Calculated properties

| crystal | space group | method | result |
|---|---|---|---|
| O6Pb2SnZr | P4/mmm | DFT-r2SCAN | volume 14.0 Å³/atom |
| rutile O2W | P4_2/mnm | DFT-PBEsol | electronic DOS in a window of about ±0.2 eV centered on the Fermi energy 0.295 states/eV per atom |